Simulation summary

Crystal  Symmetry  Case  Method  Remark  Result
Mn2Co (001)  I4_1/amd, tetragonal  film thickness 15.6 Å  PBEsol  not the ground state; doubtful  WF 4.58 eV
Rh4InSn6  I-42m  (001) surface, 14.5 Å film  WC  doubtful: it includes the strain energy of another functional's geometry  γ_surf 1.11 J/m2
hcp hafnium (0001)  P6_3/mmc, hexagonal  film thickness 7.5 Å  PBEsol  -  γ_surf 1.96 J/m2
CaV2Ga4  I4/mmm  neutral Ca-on-Ga antisite, 28-atom cell, from the pure elements  HSE06  doubtful: it includes the strain energy of another functional's geometry  formation enthalpy 3.65 eV
Au2HgSiSTeSe2  Cm  -  r²SCAN  doubtful: it relaxed to a cell whose proportions differ from the given one's by over 8%  theoretical band gap 0.48 eV
HfPdCuIn  F-43m, cubic  -  TM  doubtful: it includes the strain energy of another functional's geometry  ΔHf -0.47 eV per atom
ZrPtSi (10-10)  P-62m, hexagonal  film thickness 3.8 Å  N12  doubtful  WF 4.46 eV
Cd8SeTe7  P3m1, trigonal  arsenic substituting for selenium, substitution level 1/4  r2SCAN+D4  doubtful: it includes the strain energy of another functional's geometry  substitutional energy 2.07 eV
SrHfP2O8  C2/m  As substituting for P, 1 in 6  PBEsol0  -  theoretical largest energy gap near the Fermi level 7.238 eV; theoretical energy gap between occupied and unoccupied states 7.238 eV
RbRuF6 (rubidium hexafluororuthenate(V))  -  film, in (11-20) orientation,, around 8 angstroms thick, outermost fluorine swapped out for bromine  HISS  -  ionization potential 8.30 eV
Cu5Al  -  film, in (10-10) orientation,, ~8 Å thick ({11-20} of the parent hexagonal lattice), outermost Cu replaced by Ag  HSE06  -  mean density of states in a window of roughly ±0.2 eV centred on EF 0.258 states/eV per atom
Ni2AgIn  P-6m2, hexagonal  -  LDA  -  mean density of states in a window of roughly ±0.4 eV centred on EF 0.985 states/eV per atom